At the HSE06 ΔSCF on r2SCAN geometries level, an In atom (with a share of the trapped electrons; neighbours O at 2.06, 2.07, 2.23 and 2.27 Å; nearest metal In at 2.66 Å; 2.91 Å from the defect) at interstitial H (charge -1; as a hydroxyl; nearest metals Zn at 2.4 Å, Zn at 2.5 Å, In at 2.9 Å, Zn at 3.0 Å and In at 3.1 Å) in amorphous indium-zinc oxide (1:2 In:Zn) (remark: not checked against measurements; a learned potential made the glass; it may ionize in a larger cell; metals trap two of the electrons, and in HSE06 such forms are almost never as stable as charge +1; includes a lasting rearrangement of the glass; without the cell's charged background, about 0.2 eV higher per unit of positive charge) shows an In 3d core-level shift (CLS) from the mean In binding energy in the pristine film of -0.41 eV. At the HSE06 ΔSCF on r2SCAN geometries level, an In atom (neighbours O at 2.05, 2.07, 2.09, 2.18 and 2.24 Å; nearest metal Zn at 2.90 Å; 2.28 Å from the defect) at an O vacancy (charge +2; the missing O was bonded to 4 In; nearest metals In at 2.1 Å, In at 2.3 Å, In at 2.5 Å, In at 2.6 Å and In at 3.3 Å) in amorphous indium-zinc oxide (2:1 In:Zn) (remark: not checked against measurements; a learned potential made the glass; without the cell's charged background, about 0.2 eV higher per unit of positive charge) shows an In 3d core-level shift (CLS) from the mean In binding energy in the pristine film of -0.08 eV. According to r2SCAN ΔSCF, an In atom (with a share of the trapped electrons; neighbours O at 2.10, 2.12 and 2.15 Å; nearest metal In at 2.72 Å; 2.02 Å from the defect) at an O vacancy (charge 0; the missing O was bonded to 3 In; nearest metals In at 1.8 Å, In at 2.0 Å, In at 2.5 Å, Zn at 3.4 Å and Ga at 3.5 Å) in a-InGaZnO (In:Ga:Zn = 2:3:1) (remark: not checked against measurements; a learned potential made the glass) has an In 3d core-level shift (CLS) from the mean In binding energy in the pristine film of -0.24 eV. At the r2SCAN ΔSCF level, an In atom (with a share of the trapped electrons; neighbours O at 2.15, 2.21, 2.28 and 2.58 Å; nearest metal In at 2.79 Å; 4.69 Å from the defect) at interstitial H (charge -1; as a hydroxyl; nearest metals Ga at 2.4 Å, In at 2.8 Å, In at 3.0 Å, In at 3.2 Å and Ga at 3.2 Å) in a-InGaZnO (In:Ga:Zn = 3:2:1) (remark: not checked against measurements; a learned potential made the glass; it may ionize in a larger cell; metals trap two of the electrons, and in HSE06 such forms are almost never as stable as charge +1; includes a lasting rearrangement of the glass; without the cell's charged background, about 0.2 eV higher per unit of positive charge) shows an In 3d core-level shift (CLS) from the mean In binding energy in the pristine film of -0.07 eV. At the LAK ΔSCF on r2SCAN geometries level, an In atom (neighbours O at 2.02, 2.14, 2.23 and 2.36 Å; H at 1.75 Å; nearest metal In at 3.16 Å; 1.75 Å from the defect) at an O vacancy with one H 2.1 Å away (charge -1; as H on metal; the missing O was bonded to 3 In; the metals nearest to the vacant site are In at 1.7 Å, In at 1.8 Å, In at 2.2 Å, In at 3.6 Å and In at 3.9 Å) in amorphous In-Zn oxide (In:Zn = 5:1) (remark: not checked against measurements; a learned potential made the glass; the structure isn't a minimum in HSE06; metals trap two of the electrons, and in HSE06 such forms are almost never as stable as charge +1; without the cell's charged background, about 0.2 eV higher per unit of positive charge) shows an In 3d core-level shift (CLS) from the mean In binding energy in the pristine film of 0.03 eV.